First-principles data

GW (G0W0 from HSE06) run on tetragonal TiSnO4 (space group I-4m2) finished: theoretical electronic band gap = 4.59 eV
r2SCAN+D3(BJ) run on Zr2TeSe3Cl4 (space group Cm) finished: heat of formation = -1.53 eV/atom
r2SCAN+D4 run on KAgZn3O4 (space group Cm) (remark: doubtful: it includes the strain energy of another functional's geometry) finished: heat of formation = -1.33 eV/atom
r2SCAN+D3(BJ)-ATM run on monoclinic Zr2TiO (space group C2/c) finished: volume per atom = 16.4 Å³ per atom
PET-MAD-S 1.6+D3(BJ) (machine-learned potential) run on InGa5P3Sb3 (space group P3m1), at 2 GPa (remark: without LO-TO splitting) finished: top zone-centre optical mode = 381 cm^-1
r²SCAN run on orthorhombic K2PtS2 (space group Immm), +2% isotropic strain within the (010) plane (remark: without LO-TO splitting) finished: top zone-centre optical mode = 347 cm^-1
r²SCAN run on LN-type zinc metastannate, +2% isotropic strain within the (11-20) plane finished: energy relative to the unstrained structure = 8.312 meV atom⁻¹, mean biaxial stress (tension positive) = 5.772 GPa
GGA-PBEsol run on tetragonal Fr2RhF5 (space group P4/mmm), -1% isotropic strain within the (001) plane finished: DOS within ~0.2 eV of EF = 0.820 states/eV per atom, spin polarization around the Fermi energy = -20.67 %, maximum atom-resolved spin moment = 0.130 Bohr magnetons, energy relative to the unstrained structure = 0.536 meV atom⁻¹, mean biaxial stress (tension positive) = -0.387 GPa
HSE run on trigonal Al3BN3P (space group P3m1) finished: theoretical minimum direct band gap = 2.426 eV
HSE run on trigonal GaAl3N3As (space group P3m1), -2.4% isotropic strain within the (0001) plane finished: volume per atom = 12.6 Å³ per atom
HSEsol run on Ca2SnGeCl8 (space group P-1) finished: theoretical electronic band gap = 3.63 eV
r²SCAN run on trigonal Al6N5P (space group P31m) finished: heat of formation = -1.40 eV/atom